DFT results

According to HSE06, W on Y's site in amorphous Y2O3 (mean over sites) (remark: this method missed its lab check; a learned potential made the glass) has a vertical level position in the gap measured from EV, charge change +1 to +2 of 2.15 eV, a vertical transition level (+1 → +2), depth below the conduction band minimum of 3.01 eV, a vertical level position in the gap measured from EV, charge change 0 to +1 of 2.57 eV, a vertical transition level (0 → +1), depth below the conduction band minimum of 2.59 eV, a vertical level position in the gap measured from EV, charge change 0 to -1 of 5.27 eV and a vertical transition level (0 → -1), depth below the conduction band minimum of -0.06 eV.